First-principles data

Task: estimate the r²SCAN with spin–orbit coupling result for Fr₂Sn(NH₂)₆ (space group P-3).
Answer: bandgap (r2SCAN, SOC included) 2.84 eV

Q: What does r²SCAN with spin–orbit coupling give for Ba₂LaTaO₆ (space group Fm-3m)?
A: The bandgap (r2SCAN, SOC included) is 3.98 eV.

Q: What does r²SCAN with spin–orbit coupling give for BaAgP (space group P-6m2)?
A: The bandgap (r2SCAN, SOC included) is 0.32 eV.

Task: estimate the r²SCAN with spin–orbit coupling result for Rb2NbSCl5 (space group I4mm).
Answer: bandgap (r2SCAN, SOC included) 2.04 eV

Task: estimate the r²SCAN with spin–orbit coupling result for BaYAuSe₂S (space group Cmcm).
Answer: bandgap (r2SCAN, SOC included) 1.50 eV

Q: What does r²SCAN with spin–orbit coupling give for BaSrMgSe₃ (space group Pnma)?
A: The bandgap (r2SCAN, SOC included) is 2.51 eV.

Task: estimate the r²SCAN with spin–orbit coupling result for SrMg₂Al₂N₄ (space group Cm).
Answer: bandgap (r2SCAN, SOC included) 3.09 eV

Q: What does r²SCAN with spin–orbit coupling give for Cs₅AsSe₄Cl₂ (space group Amm2)?
A: The bandgap (r2SCAN, SOC included) is 1.74 eV.